formula & symmetry & theory & cell volume per atom [Å^3/atom] \\
\hline
CuHgInTe3 & Cm & r2SCAN & 32.0 \\